Calculated properties

Formula & Space group & System & Theory & Remark & Result \\
\hline
clean β-Si$_3$N$_4$(0001) slab & - & Si atom (bonded to H and 3 N, and to N of the surface) of intact adsorbed SiH(NMe2)3, adsorbate coverage of 0.67 per nm² & r2SCAN ΔSCF on r2SCAN+rVV10 geometries & its lab check passed, but had no case like this; the surface is metastable, as it has a lower form; at best metastable, as a reacted form is lower & Si 2p3/2 binding energy (referenced to the vacuum level of the adsorbate-free surface, calibrated to one measured line) 108.08 eV; silicon 2p3/2 core-electron binding energy shift (ΔCEBE) from the same level in the substrate 1.27 eV; Si 2p3/2 core-level shift excluding final-state screening, relative to the same line of the substrate 1.26 eV; core-hole screening contribution to the Si 2p3/2 BE shift relative to the substrate signal 0.01 eV \\
a-InGaO (In:Ga = 1:5) & - & Ga atom (bonded to 5 O; 2.92 Å from the defect) at interstitial H (charge -1; as H on metal; nearest metals Ga at 1.6 Å, Ga at 2.3 Å, Ga at 2.4 Å, Ga at 2.9 Å and In at 3.2 Å) & LAK on r2SCAN geometries & such values missed their lab check; a learned potential made the glass; usually not the lowest form at this charge & C_Q(⁷¹Ga) 16.0 MHz \\
baddeleyite (ZrO$_2$) & - & Mg-Cl pair ($\mathrm{Mg_{Zr}}$–$\mathrm{Cl_{O}}$), charge -2, spin 1/2, on the O site with 3 Zr at a mean 2.09 Å, about C1 symmetry, nucleus: Zr with 7 O at 2.04 to 2.30 Å, 5.63 Å from the atom with the most spin & PBEsol on HSE06 geometries & - & spin-up minus spin-down electron count in the atom's Voronoi cell 0.011 electrons \\
β-SiC & - & $\mathrm{Mo_{i}}$ migration, path: the lowest for long-range travel, charge 0 & r2SCAN & not checked against measurements & ΔP$_{min}$, lowest principal value of the transition-state elastic dipole tensor less the orientational average of the ground-state one (P > 0 for expansion) -7.2 eV; middle eigenvalue of ΔP = P$_{saddle}$ − ⟨P$_{ground}$ state⟩, with ⟨ ⟩ the average over orientations (positive for lattice expansion) -1.0 eV; ΔP$_{max}$, largest principal elastic dipole of the transition state after subtracting the orientation-averaged ground-state dipole (positive for dilatation of the crystal) 11.7 eV \\
gaseous V(NHMe)4 & - & name: tetrakis(methylamido)vanadium & B2GP-PLYP-D3(BJ)//ωB97X-D3(BJ) & not checked against measurements & first vertical ionization energy 6.21 eV; IE_ad 5.53 eV; adiabatic electron affinity EA_ad 0.14 eV \\
orthorhombic intermetallic Cu$_3$Al & Pmmn, orthorhombic & free-standing (100) slab, 1.47 nm thick,, 7 atomic planes thick, axes chosen so that a is shorter than b & r2SCAN & this method missed its lab check on elements' work functions & workfunction ϕ 4.87 eV \\
Zr(CH3)Cp2Cl adsorbed on Al-terminated D023-ZrAl3(110) & - & - & r2SCAN+rVV10//rev-vdW-DF2 & the same calculation in rev-vdW-DF2 missed its lab check & ΔE$_f$ [Zr(s), CH$_4$(g), HCl(g), H$_2$(g) reference] 8.86 eV \\
amorphous In-Zn oxide (In:Zn = 5:1) & - & O atom (bonded to 3 In and 1 Zn; to 3 In without the defect; 2.70 Å from the defect) at an O vacancy (charge +2; the missing O was bonded to 2 In and 2 Zn; nearest metals Zn at 2.3 Å, In at 2.4 Å, In at 2.4 Å, Zn at 2.7 Å and In at 3.8 Å) & HSE06 on r2SCAN geometries & such values missed their lab check; a learned potential made the glass & ¹⁷O quadrupolar coupling constant C_Q -2.52 MHz \\
*CHCCHCCH + *O → *CHCCHCC + *OH on Ir(100) & - & - & RPBE//rev-vdW-DF2 & not checked against measurements & ΔE$_r$ (each adsorbed species calculated separately) 0.24 eV \\
GaN(0001) at θ(F) = 0.75 ML with respect to top-layer Ga & - & ligand transfer F* + SiHCl(CH3)2 → Cl* + SiHF(CH3)2, which hands Cl to a top Ga atom (originally bonded to 3 N and 3 F), 1.40 nm² supercell & RPBE//r2SCAN+rVV10 & r2SCAN+rVV10 missed its lab check on barriers; a barrierless path may exist; a higher saddle may lie on the way; the polar slab has an unscreened field & activation barrier relative to the adsorbed state 0.90 eV; relative energy of the transition state, with the separated reactants as zero 0.70 eV; backward barrier from the adsorbed product state 1.10 eV \\
the reaction TiBr* → Ti* + Br* on Al-terminated Al3Ti(110) precovered with 5.7 Al(CH3) per nm² & - & 1.4 nm² cell & harmonic transition-state theory on r2SCAN+rVV10//rev-vdW-DF2 & the same calculation in rev-vdW-DF2 missed its lab check on clean surfaces' barriers; the layer rearranges into a lower form than its reference; an adsorbed state may be short-lived; the layer has a lower arrangement that the search missed; the barrier may be too high, as the path starts above the reactants' lowest state; the saddle has no imaginary mode on a rigid slab; counts from the reactant's rearranged layer; the top may be too high, as its layer is in a higher form than the reactant's; the search may have missed a lower arrangement of the layer & lg(k$_{rev}$/s⁻¹) at 300 °C, site-normalised, unit coverages 2.9 \\
a-SiO$_2$ surface at a coverage of 4.1 OH/nm² & - & band of the O-H stretch of hydrogen-bonded OH bonded to Si (2 modes per cell) at the reacting site before the step O-H* + O-MoOCl3* → (O)2MoOCl2* + HCl (earlier: MoOCl4 binds at O-H and loses Cl as HCl), 1.5 nm² surface cell & rev-vdW-DF2 & one small patch, and a learned potential made the glass & average length of the stretching bonds 0.982 angstrom \\